substitutional P on the Al site at the Σ3 (111)[1-10] symmetric tilt grain boundary of CsCl-type IrAl, 1 solute atom per 0.62 nm² by RPBE (remark: not checked against measurements) → segregation energy at the most stable site, relative to a substitutional site in bulk IrAl (negative = favorable segregation) -1.86 eV